hybrid DFT (HSE06) gives orthorhombic BaGd₂MgO₅ (space group Immm) a computed bandgap energy of 4.37 eV.

DFT (r2SCAN) predicts that triclinic YBi₃O₆ (space group P1) (ISPIN = 1) has a computed bandgap energy of 2.58 eV.

hybrid DFT (HSE06) predicts that monoclinic LiTa₃O₈ (space group P2) has a computed bandgap energy of 4.75 eV.

hybrid DFT (HSE06) predicts that CaY2Se4 (space group P2/m) has a computed bandgap energy of 1.98 eV.

r²SCAN+rVV10 gives cubic NiAlGe (space group F4̄3m) a computed bandgap energy of 0.00 eV.

G₀W₀@HSE06 with spin-orbit coupling gives triclinic Bi₈VSb₇O₃₂ (space group P1̄) (start: HSE06) a computed bandgap energy of 3.22 eV.

r²SCAN+D4 gives Sb2TeS5 (space group Cmcm) a computed bandgap energy of 0.49 eV.

DFT (r2SCAN) gives cubic Zr₆PtSn (space group Pm3̄) a computed bandgap energy of 0.00 eV.

DD-r²SCANH with spin-orbit coupling predicts that monoclinic AgZnInSe₃ (space group Cm) has a computed bandgap energy of 1.11 eV.

DFT (r2SCAN) gives orthorhombic AgCu₂AsS₄ (space group Pmn2₁) a computed bandgap energy of 0.47 eV.

hybrid DFT (HSE06) predicts that cubic ordered Ga₀.₈₇₅Al₀.₁₂₅Bi (space group F4̄3m) has a computed bandgap energy of 0.00 eV.

hybrid DFT (HSE06) gives tetragonal CuGa₂AsTe₂ (space group I4̄m2) a computed bandgap energy of 0.94 eV.

r²SCAN+rVV10 gives V3Si2O8 (space group Cmce) a computed bandgap energy of 0.44 eV.

hybrid DFT (HSE06) predicts that monoclinic AgBi₅Nb₄O₁₈ (space group Cm) has a computed bandgap energy of 3.85 eV.

r²SCAN+rVV10 gives orthorhombic RhSb (space group Pnma) a computed bandgap energy of 0.00 eV.

hybrid DFT (HSE06) gives monoclinic B₄C (boron carbide) (space group Cm) a computed bandgap energy of 3.80 eV. Experimentally, B4C (rhombohedral, R-3m) has a band gap of 2.1 eV (298 K, listed as direct).

hybrid DFT (HSE06) gives tetragonal Zr₃SiO₈ (space group I4̄2m) a computed bandgap energy of 5.70 eV.

r²SCAN+rVV10 gives tetragonal La₂MgSb₄ (space group P4̄m2) a computed bandgap energy of 0.00 eV.

rev-vdW-DF2 gives TlSbO2 (space group C2/c) a computed bandgap energy of 1.29 eV.

r²SCANh predicts that monoclinic ordered Zn₂Ta₀.₈₇₅Nb₀.₁₂₅N₃ (space group Pm) has a computed bandgap energy of 3.36 eV.

hybrid DFT (HSE06) predicts that α-copper(II) hypophosphite has a computed bandgap energy of 4.21 eV.

optB86b-vdW predicts that monoclinic HfTeSe₄ (space group P2/m) has a computed bandgap energy of 0.72 eV.

hybrid DFT (HSE06) predicts that orthorhombic LiZr₂N₃ (space group Cmcm) has a computed bandgap energy of 1.36 eV.

r²SCAN+rVV10 predicts that KGaSb4 (space group Pnma) has a computed bandgap energy of 0.55 eV.

DD-RSH-CAM with spin-orbit coupling gives scheelite strontium tungstate a computed bandgap energy of 7.89 eV.

r²SCANh gives Magnéli phase V₅O₉ a computed bandgap energy of 0.86 eV. Experiment gives it a band gap of 0.2 eV.

hybrid DFT (HSE06) predicts that Al2C (space group P63/mmc) has a computed bandgap energy of 0.38 eV.

r²SCAN+rVV10 predicts that orthorhombic La₁₁Rh₄In₉ (space group Cmmm) has a computed bandgap energy of 0.00 eV.

DFT (r2SCAN) predicts that orthorhombic Tb₄ZnSi₃ (space group Pmc2₁) (ISPIN = 1) (remark: 4f levels left out) has a computed bandgap energy of 0.00 eV.

r²SCANh predicts that rhombohedral Mg₃IrO₆ (space group R3̄) has a computed bandgap energy of 1.72 eV.

hybrid DFT (HSE06) gives Bi2In2Se5 (space group P3m1) a computed bandgap energy of 0.81 eV.

DFT (r2SCAN) predicts that trigonal Rb₃ScV₂O₈ (space group P3̄m1) has a computed bandgap energy of 3.54 eV.